[rVV10] C3H9IGe in P21/m, #11: mean distance from the Ge site to its 3 nearest neighbours = 1.967 Å
[r²SCAN] Ba3Ga4Ge2 in C2/m, #12: mean distance from the Ge site to its 3 nearest neighbours = 2.541 Å